Calculated properties

* Ru2MoSi (P4/mmm): PBEsol lowest optical phonon frequency at Γ (imaginary shown as negative) 141.4 cm⁻¹
* Pt3SSe5 (R3): SCAN+rVV10 calculated bandgap 0.27 eV
* Sn2Ti3Zr3Si (P-62m): r2SCAN+SOC atomic volume 19.8 Å3/atom
* Ge3Ga3Sb3SeS2 (P31m), +2% uniaxial deformation along [11-20], cell otherwise fixed: HSE06+D3(BJ) calculated minimum direct band gap 0.765 eV, E_strained − E_unstrained 3.182 meV atom⁻¹, σ (uniaxial, tension positive) 1.999 GPa
* CsBr2 (C2/m): HSE06 (remark: without LO-TO splitting) maximum zone-center phonon frequency (no LO-TO splitting) 244 cm⁻¹
* CaOCl (C2/m): PBEsol Debye temperature from elastic constants 231.8 K
* Ag2PbSiS2Se2 (C2): PET-MAD-S 1.6 (machine-learned potential) K0 37 GPa
* cesium strontium iodide (Cmcm): PBEsol static dielectric constant ε0 6.7
* TaCu3Se2Te2 (Cmm2): HSE06 calculated bandgap 1.89 eV
* MgInAlTe4 (I-4), -1% uniaxial strain along [100]: r2SCAN E_strained − E_unstrained 0.271 meV atom⁻¹, σ (uniaxial, tension positive) -0.253 GPa
* Zn3HgS3Se (Pm): PBEsol ΔHf -0.61 eV atom⁻¹
* Be2MgSeS2 (Cc): PBEsol static dielectric constant ε0 7.9
* AuCo3Ca2 (R-3m): PBEsol+DMFT max. long-lived d moment (PM state) 0.950 μ_B, maximum equal-time d-shell moment 1.592 μ_B, mass enhancement m*/m 3.363
* Sr2CuIn3 (Cm): HSE06 D(E) averaged from about 0.2 eV below to about 0.2 eV above EF 0.423 states/eV per atom
* Rh5Ti (Cmmm): PBEsol ΔHf -0.41 eV atom⁻¹
* SnHf4PN2 (P-6m2): r2SCAN+SOC D(E) averaged from about 0.2 eV below to about 0.2 eV above EF 0.270 states/eV per atom